| Formula | Space group | Case | Theory | Formation energy [eV] |
|---|---|---|---|---|
| Sc2MoCr | P4mm, tetragonal | neutral Cr-site vacancy (V_Cr), 32-atom cell, chemical potentials of the pure elements | PET-OMat-S (machine-learned potential) | 1.65 |